Computed values

compound  space group  theory  E_onset (direct absorption, α = 1/μm) [eV]  computed offset of the absorption onset above the band gap [eV]  E_onset (direct absorption, α = 10/μm) [eV]  589 nm absorption coefficient due to k-conserving transitions [per μm]  photovoltaic efficiency limit of a 0.5 μm film from direct optical transitions [%]
FrScO₂  Pna2₁, no. 33  r²SCAN shifted to the HSE06 gap  5.41  0.80  6.12  0.00  0.0